Computed values

With HSEsol, we obtain for Zn2Ge2As3P [C2] (remark: doubtful: it includes the strain energy of another functional's geometry) a ZnGeP2–ZnGeAs2 mixing energy (I-42d endmembers as reference) of 2.808 meV/atom.